DFT results

At the r2SCAN+rVV10 level, a neutral Se atom on P's site in H-covered InP(001)-2×2 (one H on each dimer, 1.39 nm² cell) (remark: this method missed its lab check; the dopant has lost some of that site's bonds) shows a segregation energy from the ninth atomic layer to the top atomic layer (a threefold site next to one anion) (negative if favourable) of -0.60 eV.